a-InGaZnO4 obtained at a quenching rate of 270 K ps⁻¹, Ga atom (bonded to 4 O; 3.86 Å from the defect) at interstitial H (charge -1; as H on metal; nearest metals In at 1.8 Å, In at 1.9 Å, In at 2.6 Å, Zn at 3.2 Å and In at 3.6 Å) by HSE06 on r²SCAN geometries (remark: such values missed their lab check; a learned potential made the glass; usually not the lowest form at this charge; the sign means little, as η is near 1) -> C_Q(⁷¹Ga) -14.8 MHz